{"formula": "Ga3≡N• dangling bond near the Si3N4/polar GaN interfaces", "case": "0.9 Å into the GaN from interface 2, the N face, (000-1), of GaN against Si3N4, total charge 0, reaction: N-H + H′2 → N-H′ + HH′", "xc": "hybrid DFT (HSE06)", "remark": "one path at one site in one model; not checked against measurements", "initial-state energy relative to the isolated neutral passivated site and gas-phase H2 [eV]": 0.21, "FS energy vs. lone neutral passivated center and H2(g) [eV]": 0.89}